Simulation summary

HSE06 run on monoclinic Sn₂S₃Se (Pm, monoclinic) finished: calculated Eg = 1.7 eV
PBE run on KVSb4 (Pnma) finished: cell volume per atom = 30 A^3/atom
LDA run on tetragonal magnesium manganese arsenide (Mg₇MnAs₄) (P4̄2m, tetragonal) finished: net spin moment = 0.3 μ_B/atom
PET-OMat-S (machine-learned potential) run on tetragonal aluminum gallium nitride (AlGaN₂) (P4/mmm, tetragonal) finished: ΔEf = -0.6 eV atom⁻¹
PBEsol run on Fe9PtSn2 (Cmmm), +3.6% uniaxial strain along [100] finished: maximum first-shell Pt–neighbour separation r_max = 2.724 Å, strain averaged over the two transverse directions = -1.169 %
r2SCAN run on Cs2PdF6 (Fm-3m) finished: softest optical mode frequency at q = 0 (negative if unstable) = 64.83 1/cm
PBEsol run on tetragonal Fe₂Co₃Ni₃ intermetallic (P4mm, tetragonal) finished: electronic density of states near the Fermi level (within about 0.2 eV) = 0.812 states/eV per atom, spin polarization near the Fermi level = -52.71 %, maximum atom-resolved spin moment = 2.689 μB
PBE0@PBE run on GaAl4P5 (Cm) finished: calculated Eg^dir = 3.461 eV
r2SCAN run on orthorhombic indium iodide (InI) (Cmcm, orthorhombic), at 1.5 gigapascals finished: melting temperature = 649.3 K [experiment: InI (Cmcm) at ambient pressure: melting point 364.4 °C]
r2SCAN run on orthorhombic cadmium zinc oxide (CdZn₃O₄) (Amm2, orthorhombic) finished: cell volume per atom = 14 A^3/atom
vdW-DF-cx run on CuPbO2 (P4mm) (remark: doubtful: it relaxed to a cell whose proportions differ from the given one's by over 8%) finished: softest optical mode frequency at q = 0 (negative if unstable) = 51.80 1/cm
PET-OMat-S (machine-learned potential) run on tetragonal GaBP₂ (P4̄m2, tetragonal) finished: softest optical mode frequency at q = 0 (negative if unstable) = 171.4 1/cm
PBEsol run on Fe2CoNi (P2/m), +2% uniaxial strain along [010] finished: maximum first-shell Ni–neighbour separation r_max = 2.438 Å, strain averaged over the two transverse directions = -0.754 %
PET-OMat-S (machine-learned potential) run on GaAl4P4As (R3m), at 6 GPa finished: cell volume per atom = 20 A^3/atom
PBEsol run on Ag2Ni3SbO8 (R-3m), at 8 GPa finished: relative volume change = -4.596 %
PBE run on trigonal strontium aluminum silicide (SrAl₂Si₂) (P3̄m1, trigonal), under uniaxial strain of +1% in the [0001] direction finished: calculated Eg = 0.0 eV